DFT results

gaseous Pt(EtCp)Me3 | PBE0-D3(BJ) | shortest Pt–C bond distance between the central atom and a ligand: 2.051 Å | maximum Pt-C distance between the central atom and its ligands: 2.328 Å | intrinsic atomic orbital partial charge on the central platinum: 1.02 e | QTAIM charge on the central Pt: 0.53 e
gaseous PtMe3, name: trimethylplatinum | ωB97X-D3(BJ) | distance from the Pt centre to the nearest ligand C atom: 1.987 Å | longest center-to-ligand Pt–C distance: 2.059 Å | smallest angle between two Pt–C bonds at the same Pt atom: 96 degrees | max. bond angle C-Pt-C: 144 degrees